DFT results

a-InGaZnO (In:Ga:Zn = 3:2:1), O atom (neighbours Ga at 2.08 Å (which has 6 O), In at 2.12 Å (6 O), Ga at 2.19 Å (5 O), In at 2.28 Å (6 O); 3.9 Å from the defect) at interstitial H (charge -1; as H on metal; nearest metals Ga at 1.7 Å, Ga at 1.9 Å, Ga at 2.8 Å, Ga at 2.9 Å and In at 3.3 Å) / DFT-r2SCAN (remark: not checked against measurements; a learned potential made the glass; usually not the lowest form at this charge; without the cell's charged background, about 0.2 eV higher per unit of positive charge; with the core hole its sign may differ) / O 1s binding energy shift in the initial-state approximation, relative to the O mean in the pristine film: -0.52 eV / defect-induced initial-state shift in the O 1s binding energy of the same atom: -0.37 eV